Calculated properties

a mean-field microkinetic model on rev-vdW-DF2 (worse than guessing on published processes) run on thermal ALD of Ir on Ir(100) from Ir(cod)Cp, then H2, doses: 10 Pa for 2 s then 100 Pa for 10 s, with 5 s purges, cod: 1,5-cyclooctadiene (remark: this model missed its lab check; the model has no sink for the precursor's carbon, so any that stays limits growth; the precursor may go on decomposing, so the real window may end far lower; the film may be impure) finished: ALD window start temperature (temperature scan 50 to 400 °C) = 300 °C